Computed values

Ca5MgFe4(CO2)2(CO3)12 in P-1 / r2SCAN+U / max. atomic moment 3.95 Bohr magnetons / magnetisation μ0M 0.00 T / energy gain of the FM state over the most stable alternative spin configuration -13 meV per magnetic atom
C5N in R-3c / r2SCAN+rVV10 / incompressibility 118 GPa
Ni₅Pt₆ in P1 / r²SCAN / average volume per atom 13.5 A^3/atom
Fe2Ti2O7 in Cm / HSE / magnetic moment 0.00 μB per atom
VMn₃Al₂C₂ in P6₃/mmc / r²SCAN (remark: the magnetic order is undecided) / max. atomic moment 2.48 Bohr magnetons / magnetisation μ0M 0.93 T / magnitude of the spin polarisation of the Fermi-level density of states 32 % / energy gain of the FM state over the most stable alternative spin configuration 4 meV per magnetic atom
CuHfSnO5 in P1 / r2SCAN+rVV10 / max. atomic moment 0.61 Bohr magnetons / magnetisation μ0M 0.00 T / energy gain of the FM state over the most stable alternative spin configuration -68 meV per magnetic atom
LiBaBiIrO₆ in Cm / HSE / average volume per atom 13.9 A^3/atom
Ni₃Si₂Te₂ in R3̄m, NM calculation / r2SCAN+rVV10 / E_form -0.19 eV/atom